DFT results

When TiOS (P2₁/m) is calculated with r2SCAN+rVV10, the average Ti Bader charge is 2.10 e, the average O Bader charge is -1.17 e and the average S Bader charge is -0.93 e. When Ga₂NbTa (Pmc2₁) is calculated with r²SCAN, the closest Ga–Ga contact distance is 2.46 Å, the first-neighbor distance r(Nb–Ga) is 2.64 Å and the first-neighbor distance r(Ta–Ga) is 2.64 Å.